DFT results

| crystal | space group | method | ΔE_f [eV per atom] |
|---|---|---|---|
| Hf2TaV3N6 | R32 | DFT (PBEsol) | -1.32 |